DFT results

compound & functional & remark & thermochemical threshold E$_{th}$(0 K) [eV] \\
\hline
neutral loss of CO on electron ionization of gaseous Mo(CO)(PH₃) (products: Mo(PH₃)⁺ + CO + 2 e⁻) & r²SCAN-D4//ωB97X-D3(BJ) & not checked against measurements; a ground state's spin is unsure; the neutral has a lower form & 7.35 \\
the gas-phase dissociative ionization e⁻ + AlMe(OAc) → AlMe + OAc⁺ (rearranged) + 2 e⁻ & CCSD(T)//ωB97X-D3(BJ) & not checked against measurements & 11.88 \\